Computed values

We ran PBEsol on Li2MnN2 [P-3m1] (-0.75% uniaxial strain along [1-100]) and found that its max. atomic spin moment ms is 2.479 μ_B, its strain-induced change in total energy is 0.448 meV per atom and its σ (uniaxial, tension positive) is -2.361 GPa. When hexagonal NbP [P6̄m2] (biaxially strained by -1.5% in the (101̄0) plane) is calculated with optB88-vdW, the cell volume per atom is 16.1 Å^3/atom. We ran PBEsol+D3(BJ) on trigonal GaBPSb [P3m1] (remark: without LO-TO splitting) and found that its highest Γ-point phonon frequency is 685 cm^-1. We ran MACE-MPA-0 (machine-learned potential) on Fe2Ni [C2/m] and found that its polycrystalline shear modulus in the Voigt-Reuss-Hill approximation is 53.85 GPa and its E_Hill is 144.7 GPa. When a free-standing 2D crystal of As₂Br₂ClI₃ is calculated with HSEsol, the calculated lowest direct bandgap is 3.086 eV. When orthorhombic SbB₅N₆ [Amm2] is calculated with r²SCAN+rVV10, the D(E) averaged from about 0.4 eV below to about 0.4 eV above EF is 0.184 states/eV per atom. We ran PBEsol on tetragonal Ta₂NaKS₆ [P4/mmm] (P = 2 GPa) and found that its calculated VBM–CBM gap is 0.00 eV. We ran PBE+D3(BJ) on orthorhombic HgSrPBr [Pmm2] (uniaxial strain ∥ [010]: -2%) and found that its distance from Br to its farthest first-shell neighbor is 3.215 Å and its avg. transverse strain εT is -0.016 %.